Compound	Space group	Case	Functional	Remark	Result
a-GaZnO (Ga:Zn = 5:1)	-	Ga atom (bonded to 4 O; 2.93 Å from the defect) at an O vacancy holding one H (charge +1; as H on metal; the missing O was bonded to 2 Ga and 1 Zn; nearest metals Ga at 1.8 Å, Ga at 2.2 Å, Zn at 2.4 Å, Ga at 2.9 Å and Ga at 3.1 Å)	r2SCAN meta-GGA	such values missed their lab check; a learned potential made the glass	C_Q (e²qQ/h) of ⁷¹Ga 14.3 MHz; η$_Q$ 0.34
a-InGaO (In:Ga = 2:1)	-	metal with a share of the trapped electrons at an O vacancy holding one H (charge -1; with two electrons trapped on metals)	HSE06 ΔSCF on r2SCAN geometries	not checked against measurements; a learned potential made the glass; without the cell's charged background, about 0.2 eV higher per unit of positive charge; most sites may ionize in a larger cell; some sites aren't minima in HSE06; some sites include a lasting rearrangement of the glass; most sites are probably less stable than at charge +1	average Ga 2p binding energy shift for 16 sites occupied by Ga, with respect to the Ga average in the defect-free film -0.61 eV; min. ΔBE(Ga 2p) (16 Ga sites, vs. mean Ga BE of the defect-free film) -0.98 eV; highest Ga 2p core-level shift among 16 Ga sites, relative to the mean Ga 2p binding energy of the defect-free film -0.31 eV; average Ga 2p chemical shift for gallium bonded to 3 O (11 sites, relative to the mean gallium binding energy in the defect-free film) -0.59 eV; average Ga 2p chemical shift for gallium bonded to 4 O (4 sites, relative to the mean gallium binding energy in the defect-free film) -0.66 eV; average In 3d binding energy shift for 26 sites occupied by In, with respect to the In average in the defect-free film -0.45 eV
(-111)-oriented monoclinic ZrO$_2$ after surface hydroxylation (4.5 × 10¹⁴ OH/cm² in bridging sites)	-	C atom (bonded to 2 F and 2 C; one of 4 alike) of intact adsorbed octafluorocyclobutane, coverage 0.75 per nm²	r2SCAN ΔSCF on r2SCAN+rVV10 geometries	its lab check passed, but had no case like this	E$_B$(C 1s) (adsorbate-free surface E$_{vac}$ = 0, calibrated to one experimental line) 296.52 eV
HfZrO4	Pc	Sc on Hf's site next to a vacancy of O, an ordered alloy, in its lowest form at each charge	HSE06 hybrid DFT	not checked against measurements	V$_{rel}$ (q = -1, E$_F$ = VBM) -1.4 Å³; relaxation volume for q = -1, E$_F$ at the CBM -3.2 Å³; ∂E^f/∂ε$_{biax}$, (001) plane, tensile ε > 0, q = -1, E$_F$ = VBM 9 meV/%; formation energy change per unit tensile strain under [100] uniaxial stress, q = -1, E$_F$ at the valence band maximum 30 meV/%
low quartz (silicon(IV) oxide)	-	Ge-Na pair (Ge$_{Si}$–Na$_{i}$), net spin 1 μB at charge 0 and 0 μB at charge -1, in a metastable form at charge 0	HSE06 hybrid DFT	it has rearranged away from the named sites; one charge is never the lowest (negative U); from an extrapolated curve; such barriers missed their lab check, and real ones can be far lower	classical hole-capture energy barrier from the crossing of the configuration-coordinate curves, initial charge -1 1.76 eV
the gas-phase dissociation TaCl4(Me-amd) → TaCl3(Me-amd) + Cl	-	Me-amd: N,N'-dimethylacetamidinato	ωB97M-V//ωB97X-D3(BJ)	not checked against measurements	bond dissociation energy (BDE) at 0 K 3.79 eV
C_O + H near the interface of amorphous Al$_2$O$_3$ on amorphous InGaZn$_4$O$_7$	-	0.3 Å into the amorphous Al2O3 from interface 1	TASK	one site in one model; the same calculation in HSE06 missed its lab check	(+1/-1) charge transition level above the a-InGaZn$_4$O$_7$ VBM 1.59 eV
amorphous mixed oxide of indium, gallium and zinc in the atomic proportions 3:1:1	-	O atom (bonded to 3 In; 2.94 Å from the defect) at an O vacancy with one H 3.9 Å away (charge +1; as H on metal; the missing O was bonded to 1 In and 3 Zn; the metals nearest to the vacant site are Zn at 2.0 Å, Zn at 2.1 Å, Zn at 2.4 Å, In at 2.5 Å and In at 3.0 Å)	r2SCAN meta-GGA	such values missed their lab check; a learned potential made the glass	¹⁷O quadrupole coupling constant (C_Q) 4.99 MHz; η$_Q$ 0.53
β-Si$_3$N$_4$(10-10) slab capped with 4.5 NH$_2$/nm² and 4.5 NH/nm²	-	etch step (*N)SiF3 + H2O(g) → *NH + SiF3(OH)(g) (H2O breaking the last Si-N back bond; once the site has reacted with 2 HF; the site also has a dative bond to *NH2), 1.32 nm² cell	transition-state theory on HSE06-D3(BJ)//r2SCAN+rVV10	r2SCAN+rVV10 missed its lab check on barriers; a higher saddle may lie on the way	decadic logarithm of the barrier-crossing frequency per vacant site in s⁻¹ from the gas at 1 Torr and 25 °C -3.1; decadic logarithm of the barrier-crossing frequency per vacant site in s⁻¹ from the gas at 1 Torr and 250 °C -1.1; decadic logarithm of the barrier-crossing frequency per vacant site in s⁻¹ from the gas at 1 Torr and 600 °C 0.0; log10 of the rate constant in s⁻¹ for reaction from the adsorbed state at 25 °C -2.5; log10 of the rate constant in s⁻¹ for reaction from the adsorbed state at 250 °C 3.6; log10 of the rate constant in s⁻¹ for reaction from the adsorbed state at 600 °C 6.7
α-Al2O3	R-3c	C on O's site next to Y on Al's site, charge +1, spin 1/2, about C1 symmetry, nucleus: Al with 5 O at 1.86 to 1.99 Å and 1 C at 2.10 Å, 2.1 Å from the atom with the most spin	PBEsol on HSE06 geometries	a lower, rearranged state exists; the isotropic part lacks core polarization	isotropic ²⁷Al HFCC 39.1 MHz; ²⁷Al anisotropic hyperfine constant b (A∥ = a + 2b) 6.29 MHz
a-GaZnO (Ga:Zn = 2:1)	-	O atom (of those within 4 Å) whose 1s level changes most at an O vacancy (charge +2)	LAK on r2SCAN geometries	such values missed their lab check; a learned potential made the glass; some sites include a lasting rearrangement of the glass	size of the quadrupole coupling C_Q of ¹⁷O, mean over the 9 sites where it's bonded to 3 Ga 5.73 MHz; average absolute ¹⁷O quadrupole coupling constant C_Q for the 3 sites where O is bonded to 3 Ga and 1 Zn 3.55 MHz; average absolute ¹⁷O quadrupole coupling constant C_Q for the 3 sites where O is bonded to 1 Ga and 3 Zn 4.01 MHz
GaP (gallium monophosphide)	F-43m, cubic	Ni substituting for Ga at the Ga-core 60° perfect dislocation, Burgers vector 1/2⟨110⟩, line along ⟨110⟩, glide plane (111), core structure: glide set, with a 5/7 ring and a single period, one defect per 15.4 Å of line	r2SCAN meta-GGA	this method missed its lab check in Si	segregation energy from the bulk (charge state -1) to the dislocation core (charge state 0), Fermi level at mid-gap, sign chosen so that positive means attraction 0.46 eV; dislocation binding energy of the defect with charge 0, positive if attractive 0.92 eV; dislocation binding energy of the defect with charge -1, positive if attractive 0.63 eV; dislocation binding energy of the defect with charge -2, positive if attractive 1.01 eV